| compound | case | theory | remark | result |
|---|---|---|---|---|
| amorphous In-Ga-Zn oxide (In:Ga:Zn = 3:2:1) | Ga atom (with a share of the trapped electrons; neighbours O at 1.90, 1.94, 1.96 and 2.14 Å; nearest metal In at 2.60 Å; 2.17 Å from the defect) at an O vacancy with one H 2.3 Å away (charge -1; as H on metal; the missing O was bonded to 2 In and 2 Ga; the metals nearest to the vacant site are In at 1.8 Å, Ga at 2.2 Å, In at 2.4 Å, Ga at 2.4 Å and In at 2.8 Å) | r2SCAN | a learned potential made the glass; metals trap two of the electrons, and in HSE06 such forms are almost never as stable as charge +1 | additional s electron count in the atom's sphere compared with its defect-free value 0.07 |
| gaseous Mo(C4H6)(CO)2 | name: (butadiene)dicarbonylmolybdenum | G0W0@ωB97X-D3(BJ)//ωB97X-D3(BJ) | not checked against measurements | vertical ionization energy from occupied level 13 (counted from the HOMO, degenerate levels as one) 17.6 eV; vertical ionization energy from occupied level 14 (counted from the HOMO, degenerate levels as one) 17.9 eV; vertical ionization energy from occupied level 15 (counted from the HOMO, degenerate levels as one) 18.2 eV; vertical ionization energy from occupied level 16 (counted from the HOMO, degenerate levels as one) 20.8 eV; vertical ionization energy from occupied level 17 (counted from the HOMO, degenerate levels as one) 23.2 eV; vertical ionization energy from occupied level 18 (counted from the HOMO, degenerate levels as one) 25.7 eV |
| N₂H₄* dissociation to NH₂NH* + H* on F/Ir(211) with 12.8 F atoms/nm² | A = 1.09 nm² | RPBE//rev-vdW-DF2 | - | reverse activation barrier from the separately adsorbed products 1.00 eV; transition-state energy relative to that on the clean surface, both referenced to the gas phase -0.19 eV |
| bare rutile SnO2(110) | ordered monolayer of the carboxylic acid C12H22O2 (R-COOH → RCOO* + H*, R = undec-10-enyl, H* on a surface anion), 3.11 molecules per nm², 2 per cell | optB88-vdW on rev-vdW-DF2 geometries | this kind of calculation missed its lab check; sensitive to the slab's thickness; such changes were mostly too negative | coating-induced vacuum level shift without band bending -1.67 eV |
| m-hafnia | Ti-H pair (Ti_Hf–Hᵢ), defect charge 0, C1 point symmetry | RPBE at r2SCAN's lattice | - | H-O bond distance at the defect site 0.992 Å; H···O distance from the defect H atom to the nearest acceptor it points toward 1.785 Å |
| α-cristobalite SiO₂ (101) with silanol number α_OH = 4.9 nm⁻² (single silanols) | Si atom (in a molecule with no bond to the surface; bonded to O and 3 C) of intact adsorbed SiMe3(OH), θ = 0.61 nm⁻² | PBEsol ΔSCF on r2SCAN+rVV10 geometries | its lab check passed, but had no case like this | Si 2p3/2 binding energy (referenced to the vacuum level of the adsorbate-free surface, calibrated to one measured line) 106.58 eV; Si 2p3/2 core-level shift with respect to the substrate line -1.83 eV |
| amorphous ternary oxide containing gallium and zinc in a mole ratio of 2 to 1 | Ga atom (neighbours O at 1.86, 1.87, 1.89 and 2.18 Å; H at 1.72 Å; nearest metal Ga at 2.87 Å; 1.72 Å from the defect) at an O vacancy holding one H (charge -1; as H on metal; the missing O was bonded to 2 Ga and 1 Zn; nearest metals Ga at 1.8 Å, Ga at 1.9 Å, Ga at 3.1 Å, Ga at 3.1 Å and Zn at 3.3 Å) | HSE06 on r2SCAN geometries | such values missed their lab check; a learned potential made the glass; metals trap two of the electrons | ⁷¹Ga quadrupole coupling C_Q (eQV_zz/h) 14.4 MHz; electric-field-gradient (EFG) asymmetry η 0.24 |
| near-interface O vacancy in Al₂O₃/Al₀.₂₅Ga₀.₇₅N(0001) | Ga-face (0001) Al₀.₂₅Ga₀.₇₅N/a-Al₂O₃ interface 1, site 3.1 Å into the Al₂O₃, bonded to 3 Al, E_F = E_VBM of Al₀.₂₅Ga₀.₇₅N, μ from O₂ molecules | HISS | one site in one model; not checked against measurements | ΔH_f (q = +1) 3.67 eV; ΔH_f (q = 0) 6.91 eV |